DFT results

Calculations on RhF6 adsorbed on Rh(111) precovered with 9.9 Si per nm² (1.01 nm² cell) with rev-vdW-DF2 (remark: an adsorbed state may be short-lived; it may split as it lands) yield a minimum bond length from adsorbed-species rhodium to surface silicon of 2.82 Å, a minimum bond length from adsorbed-species fluorine to surface silicon of 1.63 Å and a max. Rh-F bond length (adsorbate) of 2.33 Å.